Computed values

Compound; Space group; Case; Theory; Remark; Result
Sr5Ca; P4/mmm; (110) surface, 13.1 Å film; r2SCAN; -; "mean nearest-neighbour distance 3.988 Å; distance between the top and bottom atomic planes of the slab 9.980 Å; minimum nearest-neighbour distance 3.899 Å"
cubic In-Sn-Bi compound InSnBi; F-43m; Hg_In, 1-in-8 replacement; PET-OMat-S (machine-learned potential); -; substitutional energy -0.03 eV
orthorhombic Hf-Ga compound Hf₅Ga; Cmmm; Ge_Ga, 1-in-6 replacement; r2SCAN; -; substitutional energy -0.10 eV
Ca4Mg; P-421c; (110) surface, 5.0 Å film; PBEsol; -; surface energy σ 0.48 J m⁻²
SrCa2LaNi; P4/mmm; neutral Ni vacancy, 30-atom cell; rev-vdW-DF2; -; mean density of states in a window of roughly ±0.4 eV centred on E_F 1.035 states/eV per atom
CaAg3Ga2; P6/mmm; -; PBEsol+D3(BJ); -; mean density of states in a window of roughly ±0.4 eV centred on E_F 0.397 states/eV per atom
rhombohedral Sr-Mg-Pt compound SrMg₂Pt; R3m; Fe_Pt, 1-in-8 replacement; r2SCAN; doubtful; substitutional energy 3.63 eV
tetragonal BaIrNiSi₂ (barium iridium nickel silicide); I-4m2; Mn_Ir, 1-in-5 replacement; r2SCAN; -; mean density of states in a window of roughly ±0.4 eV centred on E_F 0.435 states/eV per atom